DFT results

DFT-LDA run on orthorhombic PdNi2Nb3Ti6 (space group Cmmm, #65) (remark: doubtful: it includes the strain energy of another functional's geometry) finished: E_mix (ref. Ti2NbPd and Ti2NbNi, both P4/mmm) = 7.181 meV per atom